Simulation summary

With DLPNO-CCSD(T)/CBS//B3LYP-D4 plus ωB97M-V/SMD solvation, we obtain for the aqueous cleavage of the Si-O bond of SiF3-OSiH3 (a cluster model of SiO2) by NH2OH (by its O) (3 further explicit waters, etchant at 1 mol/L, associative path) (remark: this method missed its lab check; in ωB97M-V/SMD it lies below a neighboring minimum, so is no barrier from that side) a Gibbs free energy change at 25 °C from the separated reactants to transition state 4 (in which 2 H transfers occur) of 38.4 kJ mol⁻¹ and a relative Gibbs energy of TS5 (H transfer, 25 °C, separated reactants = 0) of 34.2 kJ mol⁻¹. With PBE0-D3(BJ)/SMD//B3LYP-D4, we obtain for the aqueous cleavage of the Si-O bond of SiF3-OSi(OH)3 (a cluster model of SiO2) by water (helped by acetic acid) (3 further explicit waters, etchant at 1 mol/L, associative path) (remark: this method missed its lab check) a ΔG‡ of TS4 (Si–O bond scission) measured from the separated reactants at 25 °C of 37.3 kJ mol⁻¹ and a ΔGPC relative to isolated reactants (T = 25 °C) of 22.0 kJ mol⁻¹. With r2SCAN-D4/SMD//B3LYP-D4, we obtain for the cleavage of the Si–N bond by HF in water for the SiF3-N(CH3)SiH3 cluster model of SiCN (3 further explicit waters, etchant at 1 mol/L, associative path) (remark: this method missed its lab check) a free-energy change at 25 °C on going from the separated reactants to the fourth transition state (in which Si–N breaks and H is transferred) of -13.3 kJ mol⁻¹ and a ΔGPC relative to isolated reactants (T = 25 °C) of -79.4 kJ mol⁻¹. With PBE0-D3(BJ)/SMD//B3LYP-D4, we obtain for H3O⁺-mediated Si–O bond hydrolysis in SiF3–OSiH3 (SiO2 cluster model) in aqueous solution (6 further explicit waters, etchant at 1 mol/L, associative path) (remark: this method missed its lab check; no saddle was found, so a constrained structure stands in for it; probably too high, as the hydronium must stay beside the bond) a ΔG‡ of TS4 (Si–O bond scission) measured from the separated reactants at 25 °C of 40.9 kJ mol⁻¹. With DLPNO-CCSD(T)/CBS//B3LYP-D4 plus ωB97M-V/SMD solvation, we obtain for the aqueous oxidation of the Si-Si bond of SiF3-SiH2SiH3 (a cluster model of silicon) by HO2⁻ (3 further explicit waters, etchant at 1 mol/L, multistep oxidation) (remark: this method missed its lab check) a Gibbs energy of the fourth transition state relative to the separated reactants (2 Si-O bonds form, Si-Si breaks, O-O breaks and H transfer, 25 °C) of -28.2 kJ/mol and a ΔGPC relative to isolated reactants (T = 25 °C) of -603.6 kJ mol⁻¹. Calculations on the aqueous cleavage of the Si-Si bond of Si(SiH3)F2-SiH3 (a cluster model of silicon) by HF2⁻ (4 further explicit waters, etchant at 1 mol/L, associative path) with ωB97M-V/C-PCM//B3LYP-D4 (remark: this method missed its lab check; in ωB97M-V/SMD it lies below a neighboring minimum, so is no barrier from that side) yield a Gibbs free energy change at 25 °C from the separated reactants to transition state 4 (in which 2 H transfers occur) of 27.1 kJ mol⁻¹.